DFT results

Q: What does r²SCAN give for an O atom (bonded to 1 In and 2 Ga; 3.48 Å from the defect) at interstitial H (charge -1; as a hydroxyl; nearest metals Ga at 2.4 Å, Ga at 2.4 Å, Ga at 2.5 Å, Ga at 2.7 Å and In at 2.9 Å) in amorphous indium-gallium oxide (1:2 In:Ga) (remark: not checked against measurements; a learned potential made the glass; metals trap two of the electrons, and in HSE06 such forms are almost never as stable as charge +1; includes a lasting rearrangement of the glass; without the cell's charged background, about 0.2 eV higher per unit of positive charge; with the core hole its sign may differ)?
A: The initial-state O 1s binding energy relative to the average for oxygen in the defect-free film is 0.22 eV and the initial-state ΔBE(O 1s) vs. the same atom without the defect is 0.32 eV.

Task: estimate the transition-state theory with Eckart tunneling on ωB97M-V//ωB97X-D3(BJ) result for the gas-phase protolysis Ru(dmpd)2 + HI → Ru(dmpd)I + Hdmpd (Hdmpd: 2,4-dimethyl-1,3-pentadiene, dmpd: 2,4-dimethylpentadienyl) (remark: this method missed its lab check on rates).
Answer: log10 P_rxn (per collision, T = 100 °C, high-pressure limit) -6.1, log10 P_rxn (per collision, T = 200 °C, high-pressure limit) -5.8, log10 P_rxn (per collision, T = 300 °C, high-pressure limit) -5.6 and log10 P_rxn (per collision, T = 400 °C, high-pressure limit) -5.4

Q: What does r2SCAN molecular dynamics give for one impact of a neutral 50 eV Ar atom on monoclinic HfO2(-111) after chlorination, with terminal and bridging Cl densities of 2.3 and 6.9 per nm² (incident along the normal, on a line that passes 0.48 Å from Cl 1.1 Å above the top and 1.72 Å from Hf 0.6 Å below the top, slab at 0 K, depths below the host's highest atom, negative above it) (remark: one trajectory, not a mean)?
A: The net potential-energy increase ΔEp after 39.7 fs is 12.99 eV, the net potential-energy increase ΔEp after 92.7 fs is 31.46 eV, the net potential-energy increase ΔEp after 131.1 fs is 28.52 eV, the net potential-energy increase ΔEp after 165.2 fs is 23.80 eV, the net potential-energy increase ΔEp after 201.2 fs is 24.20 eV and the net potential-energy increase ΔEp after 241.3 fs is 21.62 eV.

Q: What does B2GP-PLYP-D3(BJ)//ωB97X-D3(BJ) give for the gas-phase ion-pair formation e⁻ + WO2(NMe2)2 → WO2(NMe2)⁻ + NMe2⁺ (rearranged) + e⁻ (remark: not checked against measurements)?
A: The Eth (thermochemical, 0 K) is 8.04 eV.